Simulation summary

| Crystal | Space group | Case | Functional | Result |
|---|---|---|---|---|
| L12 NbRu<sub>3</sub> | Pm-3m | +1.2% uniaxial strain along [110] | vdW-DF | DOS within ~0.2 eV of E<sub>F</sub> 1.150 states/eV per atom; mean Fermi speed 4.713 10⁵ m/s |
| Ba2Cu3O5 | Immm | - | SevenNet-0 (machine-learned potential) | lowest zone-centre optic mode frequency (negative when imaginary) 56.99 cm⁻¹ |
| HfNb<sub>2</sub>S<sub>8</sub>Ta | C2/m | +3% biaxial strain in the (100) plane | rVV10 | DOS within ~0.4 eV of E<sub>F</sub> 0.460 states/eV per atom; E<sub>strain</sub> 19.21 meV/atom; avg. in-plane stress (+ = tension) 4.644 GPa |
| Cu<sub>2</sub>LaLuO<sub>6</sub> | R32 | - | DFT-r2SCAN | atomic volume 11 Å³ per atom |